{"formula": "stepped Cu(100) with a single Cu adatom and a close-packed step having Ru at every second edge position", "xc": "DFT (PBEsol)", "remark": "the added element's arrangement is assumed", "first-neighbour Cu distance at the step foot [Å]": 2.40, "AIM atomic charge at the step's foot [e]": 0.01, "magnitude of the Hirshfeld spin moment at the step's foot [μB]": 0.00}